Computed values

Calculations on SiHF3 adsorbed on Si-terminated NbSi2(10-12) with RPBE//rev-vdW-DF2 (remark: the same calculation in rev-vdW-DF2 missed its lab check; some starts fell apart, so it may be short-lived) yield a ΔE_ads (negative for stable adsorption) of 0.07 eV and an E_f [HF(g)/SiH₄(g)/H₂(g) reference] of -3.45 eV.
With ωB97M-V//r2SCAN+rVV10, we obtain for adsorbed Mo(C₆H₆)₂ on CH₃-terminated amorphous SiO₂, with 4.1 CH₃ per nm² bonded to surface Si (0.69 intact molecules per nm²) (remark: not checked against measurements; one small patch, and a learned potential made the glass) a binding energy to the surface (negative if bound) of -0.66 eV.
With r2SCAN+rVV10, we obtain for HCl on clean β-Mo₂N(001) (0.69 intact molecules per nm²) (remark: this method missed its lab check; the surface is metastable, as it has a lower form; at best metastable, as a reacted form is lower in r2SCAN+rVV10) a binding energy to the surface (negative if bound) of -0.48 eV.
Calculations on Si(100)-(2×1) with one H on each dimer atom and adsorbed CF₄ (0.85 intact molecules per nm²) with r2SCAN+rVV10 (remark: not checked against measurements) yield a binding energy to the surface (negative if bound) of -0.18 eV.
Calculations on adsorbed AlCl₃ on clean NiO(100) (0.73 intact molecules per nm²) with HSE06-D3//r2SCAN+rVV10 (remark: not checked against measurements; no Hubbard U; counts from the monomer, though the vapour can be largely dimers) yield a binding energy to the surface (negative if bound) of -3.18 eV.
Calculations on SiH2(NHtBu)2 adsorbed on bare Ge(100), with buckled dimers (p(2×2)) (0.39 intact molecules per nm²) with rev-vdW-DF2//r2SCAN+rVV10 (remark: the same calculation in r2SCAN+rVV10 missed its lab check) yield a binding energy to the surface (negative if bound) of -1.08 eV.
With optB88-vdW//rev-vdW-DF2, we obtain for surface-bound MoF₄ on (101̄1)-oriented hexagonal MoSi₂ with silicon termination (remark: the same calculation in rev-vdW-DF2 missed its lab check; the surface itself rearranges) a ΔE_ads (negative for stable adsorption) of -2.72 eV and a reaction energy of formation from solid molybdenum, gaseous HF and gaseous H₂ of -2.74 eV.
With optB88-vdW//rev-vdW-DF2, we obtain for CO2 adsorbed on Al/Ir-terminated IrAl(110) (remark: the same calculation in rev-vdW-DF2 missed its lab check) a ΔE_ads (negative for stable adsorption) of -0.55 eV and an E_f [H₂O(g)/CH₄(g)/H₂(g) reference] of 1.32 eV.
Calculations on adsorbed atomic H on substrate-free monolayer WS₂ (coverage of 0.72 nm⁻²) with HSE06-D3//r2SCAN+rVV10 (remark: not checked against measurements) yield a binding energy to the surface (negative if bound) of -0.41 eV and an energy of adsorption from half an isolated H₂ molecule of 1.86 eV.
With ωB97M-V//r2SCAN+rVV10, we obtain for NH₃ adsorbed on the hydroxylated (0001) surface of wurtzite ZnO with 5.6 bridging OH per nm² (0.92 intact molecules per nm²) (remark: not checked against measurements; the slab has an unscreened polarization field; a bond of the surface opens) a binding energy to the surface (negative if bound) of -1.00 eV.
With rev-vdW-DF2, we obtain for adsorbed MoO₂I on Mo(110) (remark: this method missed its lab check; a bond is so stretched that an adsorbate may be little more than its pieces; some starts fell apart, so it may be short-lived) a ΔE_ads (negative for stable adsorption) of -6.31 eV and an E_form using solid Mo and HI, H₂O and H₂ gases as references of -4.56 eV.
With r2SCAN+rVV10, we obtain for HF adsorbed on a β-Si₃N₄(0001) surface terminated with 6.0 NH₂ nm⁻² and 6.0 NH nm⁻² (0.67 intact molecules per nm²) (remark: not checked against measurements) a binding energy to the surface (negative if bound) of -0.80 eV.
With optB88-vdW//rev-vdW-DF2, we obtain for atomic Cl surface species on the Si-terminated (111) face of CoSi₂ (remark: the same calculation in rev-vdW-DF2 missed its lab check) a ΔE_ads (negative for stable adsorption) of -3.16 eV and a formation energy ΔEf with respect to gaseous HCl and H₂ of -0.96 eV.
With r2SCAN+rVV10, we obtain for NH₃ on fluorinated bixbyite In₂O₃(111) (3.4 bridging F/nm²) (0.56 intact molecules per nm²) (remark: not checked against measurements) a binding energy to the surface (negative if bound) of -1.34 eV.
With r2SCAN+rVV10, we obtain for TiCl₄ on freestanding 1L-MoSe₂ (0.66 intact molecules per nm²) (remark: not checked against measurements) a binding energy to the surface (negative if bound) of -0.42 eV.
With rev-vdW-DF2, we obtain for adsorbed HI on Rh(111) (remark: this method missed its lab check; some starts fell apart, so it may be short-lived) a ΔE_ads (negative for stable adsorption) of -0.76 eV.